Computed values

Crystal & Space group & Case & Theory & Remark & Result \\
\hline
D03 TaW$_3$ & - & V$_\text{W}$ migration, path: the easiest & r2SCAN on a learned potential's paths & - & migration barrier 3.15 eV \\
monoclinic O$_2$Zr & - & diffusion of interstitial carbon, net charge +4 & DFT (r2SCAN) & this method missed its lab check & migration barrier (along [0 0 1]) 0.80 eV \\
BN & - & Si migration by the interstitial mechanism, zinc-blende, charge +2 & DFT (r2SCAN) & this method missed its lab check & migration barrier (in all three dimensions) 4.56 eV \\
M'-O$_4$TaY & - & V$_\text{Y}$ migration, ion charge: 3, path: the easiest & r2SCAN on a learned potential's paths & - & migration barrier 2.51 eV \\
tetragonal OSn & - & diffusion of interstitial potassium, singly positive & hybrid DFT (HSE06) & - & migration barrier (within the (0 0 1) plane) 0.39 eV \\
diamond-cubic Ge & - & diffusion of interstitial molybdenum, singly positive, unpaired electrons: 1 & hybrid DFT (HSE06) & The search reached its limit of time before it had tried every likely hop, so a lower path is likelier than usual; The program warned of excitonic_instability at the lowest form or on the highest hop, so an electronic state may not be the lowest; If the spin changes on the way, to 3 unpaired electrons, the barrier in r2SCAN could be as low as 0.68 eV; If the spin changes on the way, to 5 unpaired electrons, the barrier in r2SCAN in the smaller cell could be as low as 0.83 eV & migration barrier (in all three dimensions) 1.06 eV \\
zinc-blende SeZn & - & diffusion of interstitial titanium, singly positive, unpaired electrons: 3 & hybrid DFT (HSE06) & The search reached its limit of time before it had tried every likely hop, so a lower path is likelier than usual; If the spin changes on the way, to 1 unpaired electrons, the barrier in r2SCAN could be as low as 1.28 eV; In earlier runs, with structures that HSE06 relaxed itself, its barrier was 1.68 eV, so r2SCAN's may not suit this or the later methods; this method missed its lab check & migration barrier (in all three dimensions) 1.50 eV \\
AlAs & F-43m & N migration by the vacancy mechanism, zinc-blende, on As's site, paired with a vacancy of As, charge +1 & DFT (r2SCAN) & - & migration barrier (in all three dimensions) 3.15 eV; top of the highest hop in which the guest moves 3.15 eV \\
hexagonal La$_2$O$_3$ & - & vacancy-mediated boron diffusion on the lanthanum sublattice, triply negative & hybrid DFT (HSE06) & - & migration barrier (within the (0 0 1) plane) 1.64 eV; top of the highest hop in which the guest moves 1.53 eV \\
zinc-blende SZn & - & diffusion of interstitial oxygen, net charge 0 & CCSD(T) embedded in RPA+ & this method missed its lab check & migration barrier (in all three dimensions) 1.64 eV \\
ordered zinc-blende GeSi & - & diffusion of interstitial tin, doubly positive & RPA+ on r2SCAN's orbitals & In r2SCAN, at the highest saddle, a mostly empty level lies below the host's valence edge, so the defect may not quite hold this charge there; At the highest saddle the closed shell isn't the lowest electronic state; r2SCAN's gap at that k-point is only 0.16 eV in one structure, and the RPA is unsure at small gaps & migration barrier (in all three dimensions) 1.56 eV \\
tetragonal O$_3$SrTi & - & diffusion of interstitial lithium, singly positive & RPA+ on r2SCAN's orbitals & this method missed its lab check & migration barrier (in all three dimensions) 0.73 eV \\
4H-CSi & - & diffusion of interstitial sodium, singly positive & DFT (r2SCAN) & - & migration barrier (within the (0 0 1) plane) 2.89 eV; upper bound on the migration barrier (in all three dimensions) 3.61 eV \\
bixbyite O$_3$Y$_2$ & - & V$_\text{Y}$ migration, triply negative & hybrid DFT (HSE06) & not checked against measurements & migration barrier (one hop, over the second shortest distance, 3.53 Å) 2.83 eV \\
Li2DyZrF8 & I-4 & Li diffusion via vacancies, ion charge: 1, path: the easiest & r2SCAN on a learned potential's paths & - & migration barrier 0.51 eV \\
orthorhombic N$_2$OSi$_2$ & - & diffusion of interstitial potassium, singly positive & RPA+ on HSE06's orbitals & this method missed its lab check & migration barrier (along [0 0 1]) 0.92 eV \\